First-principles data

1. tetragonal Al4Ir5Mn (#123): r²SCAN+SOC orbital magnetic moment of manganese with spins along c 0.045 Bohr magnetons, orbital moment of Mn for a-axis magnetisation 0.045 Bohr magnetons
2. orthorhombic AlSb3Sr3 (#64): r²SCAN+SOC (remark: The undoped crystal's own electrons and holes change the coefficient by 10 μV/K or more up to 10¹⁹ per cm³ at 900 K, and the second set's often at heavier doping and lower temperature too. Those values hang on the gap, and on giving electrons and holes the same relaxation time. r2SCAN usually makes a gap too narrow. HSE06 gives these bands a gap of 0.83 eV) Sa (undoped, 300 K) -140 μV/K, Sa (undoped, 600 K) -4 μV/K, Sa (undoped, 900 K) 18 μV/K
3. monoclinic Au2Ga2SSe3 (#5): r2SCAN square root of the per-axis mean-square displacement (MSD) of Au at 298 K 0.152 Å, square root of the per-axis mean-square displacement (MSD) of Ga at 298 K 0.116 Å, square root of the per-axis mean-square displacement (MSD) of Se at 298 K 0.115 Å, square root of the per-axis mean-square displacement (MSD) of S at 298 K 0.123 Å
4. tetragonal AlFe2 (#141): r²SCAN+SOC orbital magnetic moment of aluminum with spins along c -0.003 Bohr magnetons, orbital moment of Al for a-axis magnetisation -0.002 Bohr magnetons
5. PtSb2 (Pnnm): r2SCAN principal EFG component Vzz at the Pt site -3.57 ×10²¹ V/m², η of the EFG at Pt 0.75
6. monoclinic Au2PdSc8 (#12): r2SCAN abs(CQ) for Au 246 MHz, Au NQR frequency ν_NQR (highest line) 125 MHz
7. amorphous Si4O5N2, Cl on N's site, mean over sites: HSE06 (remark: this method missed its lab check in oxides; a learned potential made the glass; HSE06 spreads holes too much in silica) vertical charge transition level above the VBM, charge -1 to 0 2.40 eV, vertical defect level below Ec, charge state -1 to 0 3.09 eV
8. YCoOs (Imma): r²SCAN+SOC magnetocrystalline anisotropy constant 1.55 MJ/m³, magnetic anisotropy energy (MAE) 0.49 meV per magnetic atom